We ran ωB97M-V//r2SCAN+rVV10 on the etch step (*F)(*P)(*PF)2InF2 → the surface without it + InF3(g) (InF3 leaving; once the site has reacted with 3 F2) on bare (110) facet of InP (periodic surface cell, 1.47 nm² in area) (remark: not checked against measurements; other bonds change too) and found that its ΔE$_{rxn}$ including desorption of the products is 2.49 eV and its desorption energy of the product molecule is 2.09 eV.
When Mo segregated to the coincidence interface between Cu(111) and Ru(0001) (interfacial solute density of one atom per 0.72 nm², 13:12 surface cells in coincidence at 16.1°, ruthenium layer strained by -2.7% and -2.7%) is calculated with r²SCAN (remark: not checked against measurements; an idealized interface, with no sites tried inside the Ru; the conductor would break within itself first), the solute free-surface segregation energy, Cu fracture surface vs bulk Cu substitutional site (negative if favourable) is -0.19 eV.
We ran HSE06 ΔSCF on a Hf atom (bonded to 5 O at 1.97 to 2.22 Å; 2.3 Å from the defect's centre; 1.4 Å into the amorphous HfO2 from the SiO2/HfO2 interface nearest the channel's upper face) at an O vacancy (charge 0; 0.6 Å into the amorphous SiO2 from the SiO2/HfO2 interface nearest the channel's upper face) in a stack of HfO$_2$/SiO$_2$ gate stack on Si(110) (remark: atoms' shifts narrowly missed their lab check; one small model of the interface; a final state kept from drawing electrons into an empty level; the frozen core made Hf's shifts 21% too large in test molecules) and found that its E$_B$ − ⟨E$_B$⟩ for Hf 4f (average taken inside the amorphous HfO$_2$ without the defect) is -0.01 eV.
We ran GGA-PBEsol on perovskite-phase CaTiO$_3$ with Pb occupying 2 of the Ca sites in 8 formula units (one quasirandom arrangement, vanishing stress tensor, sp. gr. P42mc) (remark: not checked against measurements) and found that its minimum Γ-point optical phonon wavenumber (40-atom cell, without LO/TO splitting) is 48 cm^-1 and its max. optical phonon freq. at Γ (40-atom cell, no NAC) is 808 cm^-1.
When a Ga atom (bonded to 4 O; to 5 O without the defect; 2.67 Å from the defect) at interstitial H (charge -1; as a hydroxyl; nearest metals Ga at 2.4 Å, In at 2.5 Å, Ga at 2.7 Å, Zn at 2.7 Å and In at 2.7 Å) in amorphous In-Ga-Zn oxide (In:Ga:Zn = 2:1:1) is calculated with HSE06 on r2SCAN geometries (remark: such values missed their lab check; a learned potential made the glass; metals trap two of the electrons, and in HSE06 such forms are almost never as stable as charge +1; includes a lasting rearrangement of the glass), the ⁷¹Ga C_Q is 10.5 MHz.
When the band of the bend of OH bonded to Hf and Si (one mode per cell) at the reacting site after the step Hf-O-H* + Hf(NMe2)4 → Hf-O-Hf(NMe2)3* + HNMe2 (earlier: HfCl4 binds at O-H and loses Cl as HCl, then H2O replaces the grafted group's Cl with OH, releasing HCl (three times)) on α-cristobalite SiO$_2$(101) surface with 4.9 single silanol groups per nm² (computational cell 1.6 nm² in area) is calculated with rev-vdW-DF2 (remark: not checked against measurements; the product may have lower forms), the out-of-plane IR intensity per cell is 0.2 km/mol.
We ran r²SCAN on Sb on Ga's site in zinc-blende GaAs (F-43m) (net spin 0 μB at charge +2 and 1 μB at charge +1) (remark: such values missed their lab check) and found that its Franck–Condon energy E$_{FC}$ in final charge state +2, from the ground-state geometry of initial charge state +1 is 0.17 eV, its dimensionless Huang–Rhys coupling constant S for the defect relaxing in charge state +2 from its charge +1 geometry is 8.6, its ħω_eff, charge state q = +2, along the +2/+1 configuration coordinate is 19 meV, its Franck–Condon energy E$_{FC}$ in final charge state +1, from the ground-state geometry of initial charge state +2 is 0.16 eV, its dimensionless Huang–Rhys coupling constant S for the defect relaxing in charge state +1 from its charge +2 geometry is 8.6 and its ħω_eff, charge state q = +1, along the +2/+1 configuration coordinate is 18 meV.
When gaseous Rh(thd)(CO)2 (name: dicarbonyl(2,2,6,6-tetramethyl-3,5-heptanedionato)rhodium) is calculated with G0W0@ωB97X-D3(BJ)//ωB97X-D3(BJ) (remark: not checked against measurements), the ionisation energy of occupied level 19, counted from the highest, degenerate levels grouped is 15.0 eV, the ionisation energy of occupied level 20, counted from the highest, degenerate levels grouped is 15.2 eV, the ionisation energy of occupied level 21, counted from the highest, degenerate levels grouped is 15.4 eV, the ionisation energy of occupied level 22, counted from the highest, degenerate levels grouped is 15.6 eV, the ionisation energy of occupied level 23, counted from the highest, degenerate levels grouped is 15.8 eV and the ionisation energy of occupied level 24, counted from the highest, degenerate levels grouped is 15.9 eV.
When an extra La atom in amorphous Ru70Ta30 (relaxed from the largest voids, mean over sites) is calculated with r²SCAN (remark: not checked against measurements; a learned potential made the glass), the heat of solution relative to bulk La is 1.12 eV and the E$_{sol}$ at the TS of the minimum-barrier hop (vs. bulk La) is 3.50 eV.
When the band of the umbrella of CH3 bonded to three Ru (one mode per cell) at the reacting site after the step InMe3 → InMe2* + Me* on clean Ru(0001) (computational cell 1.0 nm² in area) is calculated with rev-vdW-DF2 (remark: not checked against measurements; the product may have lower forms), the out-of-plane IR intensity per cell is 10 km/mol.
When Ge on Si's site in Si2N2O (Cmc21) (charge -2) is calculated with r²SCAN (remark: metastable, as the same atoms form a lower defect), the Bader charge on a single N atom at 3.0 Å from the defect centre is -2.33 e, the Si Bader charge averaged over 2 atoms located 3.1 Å from the center of the defect is 3.15 e, the Bader charge on a single Si atom at 3.4 Å from the defect centre is 3.14 e, the N Bader charge averaged over 2 atoms located 3.5 Å from the center of the defect is -2.33 e, the Bader charge on a single Si atom at 3.7 Å from the defect centre is 3.14 e and the Bader charge on a single O atom at 3.8 Å from the defect centre is -1.66 e.
We ran GGA-PBEsol on monoclinic (P21/c) ZrO2 with Mg on 6.25% of the cation sites and Ta on 12.5% of the cation sites (stress-free, one quasi-random Zr26Ta4Mg2O64 cell) and found that its orientationally averaged static dielectric constant, clamped cell is 21.1, its smallest eigenvalue of the static ε$_r$ tensor at zero strain change is 17.4, its ε$_2$^S (static, ε$_1$^S ≤ ε$_2$^S ≤ ε$_3$^S, principal values) is 21.9 and its ε$_{max}$^S (static, largest principal value) is 24.2.
When a Ga atom (with a share of the trapped electrons; neighbours O at 1.89, 1.89 and 2.01 Å; nearest metal Ga at 2.53 Å; 1.37 Å from the defect) at an O vacancy (charge 0; the missing O was bonded to 3 Ga; nearest metals Ga at 1.4 Å, Ga at 1.5 Å, Ga at 2.3 Å, Ga at 3.3 Å and Ga at 3.3 Å) in amorphous form of Ga$_2$O$_3$ is calculated with r²SCAN (remark: such values missed their lab check; a learned potential made the glass; the sign means little, as η is near 1), the ⁷¹Ga C_Q is -23.9 MHz and the quadrupolar asymmetry is 0.92.
We ran HSE06+D3(BJ)//r2SCAN+rVV10 on the Bi_4 cluster on H-terminated 4H-SiC(0001) (one H per top-layer Si atom) (no reaction with the surface) (remark: the same calculation in r2SCAN+rVV10 missed its lab check) and found that its flat-lying to heaped or upright conversion energy is -1.55 eV.
When an F atom (in a molecule with no bond to the surface; bonded to C; one of 8 alike) of intact adsorbed octafluorocyclobutane on a-Al$_2$O$_3$ (7.2 OH/nm²) (adsorption density 0.90 nm⁻²) is calculated with PBEsol ΔSCF on r2SCAN+rVV10 geometries (remark: not checked against measurements; one small patch, and a learned potential made the glass; the surface is metastable, as it has a lower form; a bond of the surface opens), the F 1s binding energy shift relative to F bonded to C in gas-phase C$_4$F$_8$ is -1.44 eV.
When one impact of a neutral 25 eV Xe atom on clean Mo(110) (normally incident on a substrate at 0 K, aimed 0.1 Å off the outermost molybdenum atom, along a line 0.10 Å from top-layer molybdenum and 1.47 Å from molybdenum 2.1 Å beneath the top, depths from the outermost substrate atom, negative on the vacuum side) is calculated with r2SCAN molecular dynamics (remark: the total energy wasn't well conserved; one trajectory, not a mean), the potential energy gain after 450.8 fs is 7.94 eV and the potential energy gain after 534.8 fs is 5.64 eV.